Calculated properties

Compound	System	Method	Remark	Result
Al on the Co site at the Σ9 (221)[1-10] symmetric tilt GB in CaF₂-type CoSi<sub>2</sub>	with 2.36 solute atoms per square nanometre	PBEsol + Landauer transport	the same calculation in r2SCAN missed its lab check on pure metals' clean boundaries; may not be converged	specific resistance added to the clean boundary's 0.030 fΩ m²; specific resistance 1.93 fΩ m²; mean electron reflection probability 61.2 %; Landauer conductance per area 0.3179 ×10¹⁵ S/m²
Mg at the Σ3(112)[1-10] symmetric tilt GB in fcc Rh	substitutional solute on the Rh site, 1.41 atoms nm⁻²	LAK + Landauer transport	the same calculation in r2SCAN missed its lab check on pure metals' clean boundaries; may not be converged	specific resistance added to the clean boundary's 0.039 fΩ m²; specific resistance 0.387 fΩ m²; mean electron reflection probability 47.4 %; Landauer conductance per area 1.226 ×10¹⁵ S/m²
Σ9(221)[1-10] STGB in CsCl-type RuAl with Co substituted for Al	with 1.25 solute atoms per square nanometre	PBEsol + Landauer transport	the same calculation in r2SCAN missed its lab check on pure metals' clean boundaries; what a magnetic solute adds depends strongly on the functional; the functionals differ on the solute's moment; may not be converged	specific resistance added to the clean boundary's 0.189 fΩ m²; specific resistance 1.01 fΩ m²; mean electron reflection probability 58.1 %; Landauer conductance per area 0.5767 ×10¹⁵ S/m²
F-doped Σ17(530)[001] symmetric tilt grain boundary in bcc W	substitutional solute on the W site, 1.14 atoms nm⁻²	r2SCAN + Landauer transport	this method missed its lab check on pure metals' clean boundaries; may not be converged	specific resistance added to the clean boundary's -0.13 fΩ m²; specific resistance 1.41 fΩ m²; mean electron reflection probability 54.2 %; Landauer conductance per area 0.3842 ×10¹⁵ S/m²
Cu-decorated Σ5(001) twist GB in fcc-Al	substitutional solute on the Al site, 1.25 atoms nm⁻²	LAK + Landauer transport	the same calculation in r2SCAN missed its lab check on pure metals' clean boundaries; the solute changed the boundary's structure; may not be converged	specific resistance added to the clean boundary's 0.001 fΩ m²; specific resistance 0.303 fΩ m²; mean electron reflection probability 30.3 %; Landauer conductance per area 1.001 ×10¹⁵ S/m²
O_i at the asymmetric Σ27 GB of fcc Ir, (1 -4 1)/(-11 -4 5), θ = 35.4°	MLIP stability rank 112/123 (rank 1 most stable), solute coverage 1.06 atoms/nm²	r2SCAN + Landauer transport	this method missed its lab check on pure metals' clean boundaries	specific resistance added to the clean boundary's 0.106 fΩ m²; specific resistance 0.728 fΩ m²; mean electron reflection probability (incident from the (1 -4 1) grain) 60.1 %; mean electron reflection probability (incident from the (-11 -4 5) grain) 59.3 %; Landauer conductance per area 0.8200 ×10¹⁵ S/m²
Ti substituting for Sc at the Σ3 (112)[1-10] symmetric tilt grain boundary in L12 Al3Sc	0.61 solute atoms per nm²	PBEsol + Landauer transport	the same calculation in r2SCAN missed its lab check on pure metals' clean boundaries; may not be converged	specific resistance added to the clean boundary's 0.020 fΩ m²; specific resistance 1.76 fΩ m²; mean electron reflection probability 49.8 %; Landauer conductance per area 0.2832 ×10¹⁵ S/m²
Sn substituting for Al at the Σ3 (111)[1-10] symmetric tilt grain boundary in CsCl-type NiAl	1.76 solute atoms per nm²	r2SCAN + Landauer transport	this method missed its lab check on pure metals' clean boundaries; may not be converged	specific resistance added to the clean boundary's 0.004 fΩ m²; specific resistance 0.703 fΩ m²; mean electron reflection probability 43.2 %; Landauer conductance per area 0.6139 ×10¹⁵ S/m²
Ag at the (10-13)[1-210] symmetric tilt grain boundary in hcp Ru	substituting for Ru, 1.5 solute atoms per nm²	r2SCAN + Landauer transport	this method missed its lab check on pure metals' clean boundaries; may not be converged	specific resistance added to the clean boundary's 0.079 fΩ m²; specific resistance 0.397 fΩ m²; mean electron reflection probability 41.2 %; Landauer conductance per area 1.036 ×10¹⁵ S/m²
Mn substituting for Si at the (111) twin boundary in MnP-type NiSi	0.88 solute atoms per nm²	PBEsol + Landauer transport	the same calculation in r2SCAN missed its lab check on pure metals' clean boundaries; the solute hardly binds there; the solute's site lies off the boundary plane; what a magnetic solute adds depends strongly on the functional; may not be converged	specific resistance added to the clean boundary's 0.050 fΩ m²; specific resistance 1.52 fΩ m²; mean electron reflection probability 48.5 %; Landauer conductance per area 0.3197 ×10¹⁵ S/m²
F at the Σ3 (112)[1-10] symmetric tilt grain boundary in fcc Cu	substituting for Cu, 1.6 solute atoms per nm²	r2SCAN + Landauer transport	this method missed its lab check on pure metals' clean boundaries; may not be converged	specific resistance added to the clean boundary's 0.154 fΩ m²; specific resistance 0.259 fΩ m²; mean electron reflection probability 22.6 %; Landauer conductance per area 0.8721 ×10¹⁵ S/m²
Ni at the Σ11 (113)[1-10] symmetric tilt grain boundary in bcc Mo	substituting for Mo, 1.01 solute atoms per nm²	PBEsol + Landauer transport	the same calculation in r2SCAN missed its lab check on pure metals' clean boundaries; may not be converged	specific resistance added to the clean boundary's 0.040 fΩ m²; specific resistance 0.856 fΩ m²; mean electron reflection probability 51.9 %; Landauer conductance per area 0.6061 ×10¹⁵ S/m²
Al substituted for Si at the (101) twin boundary in TiSi<sub>2</sub> (C54 structure)	2.49 solutes/nm², a < b < c setting	PBEsol + Landauer transport	the same calculation in r2SCAN missed its lab check on pure metals' clean boundaries; may not be converged	specific resistance added to the clean boundary's -0.003 fΩ m²; specific resistance 0.967 fΩ m²; mean electron reflection probability 38.3 %; Landauer conductance per area 0.3966 ×10¹⁵ S/m²
Ru substituting for Al at the Σ5 (310)[001] symmetric tilt grain boundary in θ-CuAl2	with 1.1 solute atoms per square nanometre	PBEsol + Landauer transport	the same calculation in r2SCAN missed its lab check on pure metals' clean boundaries; may include another fault beside the boundary; may not be converged	specific resistance added to the clean boundary's 0.224 fΩ m²; specific resistance 0.671 fΩ m²; mean electron reflection probability 39.1 %; Landauer conductance per area 0.5826 ×10¹⁵ S/m²